amorphous InGaZnO4 (cooled at 3 K/ps), O atom (bonded to 1 In and 2 Ga at 1.87 to 2.10 Å), defect-free, quenched sample 1 / LAK on r²SCAN geometries (remark: such values missed their lab check; a learned potential made the glass) / ¹⁷O NMR quadrupolar coupling parameter C_Q 5.64 MHz